Simulation summary

| Formula | Space group | Theory | Mixing energy relative to HgF2 and CdF2 in the Pnma structure [meV per atom] |
|---|---|---|---|
| CdHg3F8 | Pm | PBEsol+D3(BJ) | 0.744 |